Computed values

Within DFT (PBEsol), InAl2P3 (I-4m2, #119) (+1% [001] uniaxial strain) is found to have a strain energy per atom of 0.470 meV/atom and an applied uniaxial stress (σ > 0 for tension) of 0.722 GPa.
Within PBEsol on HSE06 bands + spin-orbit coupling, SiP (R3m, #160) (remark: doubtful) is found to have an isotropically averaged electron mobility μ_e at 300 K of 365.7 cm²/Vs, a basal-plane component of the electron mobility tensor at 300 K of 459.7 cm²/Vs, a μ_e along c at 300 K of 177.7 cm²/Vs, a directionally averaged hole mobility at 300 K of 368.9 cm²/Vs and a hole mobility along the c axis at 300 K of 876.6 cm²/Vs.
Within PET-OMat-S (machine-learned potential), Ti6Si2P (P-62m, #189) is found to have a bulk modulus of 148 GPa.
CsNaBr2 (R-3m, #166) (pressure: 3 GPa) was studied in r2SCAN meta-GGA, where its static dielectric constant κ equals 5.